Mn₃FeB₁₆ (P2/m) by DFT-r2SCAN -> states at Fermi level 0.07 per eV per atom
DyZr3N2 (P63/mmc) by DFT-r2SCAN -> states at Fermi level 0.284 per eV per atom
NiAs-type chromium(II) telluride (P6₃/mmc) by DFT-r2SCAN -> states at Fermi level 0.37 per eV per atom
MoPdAg₂ (P2₁/m) by DFT-r2SCAN -> states at Fermi level 0.358 per eV per atom
Fe3Sn7 (Im-3m) by DFT-r2SCAN -> states at Fermi level 0.624 per eV per atom
Ti₂Nb₃C (P-1) by DFT-r2SCAN -> states at Fermi level 0.95 per eV per atom
Cu₈Bi (P-3) by DFT-r2SCAN -> states at Fermi level 0.29 per eV per atom
La3As4 (P21/m) by r2SCAN+rVV10 -> states at Fermi level 0.262 per eV per atom
Ni₇Fe₁₀O₂₄ (C2/m) by DFT-r2SCAN -> states at Fermi level 0.237 per eV per atom
Li₁₀Rh₂H₇ (P-3m1) by DFT-r2SCAN -> states at Fermi level 0.156 per eV per atom
GeTe (germanium(II) telluride) (R-3m) by r2SCAN+rVV10 -> states at Fermi level 0.055 per eV per atom